Simulation summary

| compound | method | remark | binding energy at the global-minimum site with respect to the free atom, positive if bound [eV] | energy at the most stable site relative to an adatom on the pristine sheet [eV] |
|---|---|---|---|---|
| one Mo atom on free-standing monolayer 1T-TiS2 with two S vacancies, one in each face and as close as they can be | RPBE on r2SCAN+rVV10 geometries | the same calculation in r2SCAN+rVV10 missed its lab check; the empty opening is metastable; a lower state that displaces an atom of the sheet isn't counted | 4.02 | -0.04 |